crystal & space group & theory & energy of formation [eV per atom] \\
\hline
ZnGa$_{2}$Se$_{2}$S$_{2}$ & P$\bar{4}$2m & MS1 & -0.7 \\